Computed values

LDA run on Mo2Pd5Ir [Amm2], +3.38% shear strain between [100] and [001] finished: DOS within ~0.2 eV of EF = 0.775 states/eV per atom, elastic strain energy = 4.341 meV atom⁻¹, shear stress component = 2.934 GPa